{"formula": "crystal of WSe2 with niobium doping of 10^20.65 per cm³, thermally annealed at 775 °C following 1100 °C growth at anion share 0.55 under hydrogen at 10^−3 bar", "xc": "VASP (PBEsol with hybrid band edges)", "log10 of the holes per cm³": 20.65, "acceptor level [eV]": 0.139, "log10 of the solubility per cm³": 20.86, "supersaturation [eV]": -0.140}